Task: estimate the optB86b-vdW result for Ru₂SrGeAs in I4mm, tetragonal.
Answer: average volume per atom 19.1 A^3/atom

Q: What does HSE06+D3 give for LaHBrI in R3m, rhombohedral (at 0.5 GPa)?
A: The calculated direct band gap is 4.454 eV.

Task: estimate the HISS+SOC result for Ta₃MgB₈ in P6/mmm, hexagonal.
Answer: density of states within about 0.4 eV of the Fermi energy 0.199 states/eV per atom

Q: What does DFT-PBEsol give for SnCs₂S₂O₈ in R-3m, rhombohedral?
A: The bulk modulus B is 29 GPa.

Task: estimate the DFT (LDA) result for KBO2 in I-42d.
Answer: one-third of the trace of the high-frequency dielectric tensor 3.111, long-wavelength refractive index n_∞ averaged over polarisation directions 1.764 and birefringence Δn (n_e − n_o) -0.006
In the lab, KBO2 (hexagonal, R-3c) shows a refractive index of 1.45 (at 589 nm, along c).

Q: What does DFT (r2SCAN) give for Zn₂Cd₃MgO₆ in P3m1, trigonal?
A: The CBM effective mass is 0.16 m_0.

Task: estimate the vdW-DF-cx result for PbRhNb in F-43m, cubic.
Answer: calculated direct band gap 0.958 eV

Q: What does hybrid DFT (HSE06) give for Lu2S2Te in Immm (on the lattice of Sc2S2Te)?
A: The mean NN distance is 2.627 angstrom and the avg. NN distance at the Lu site (6 neighbors) is 2.699 angstrom.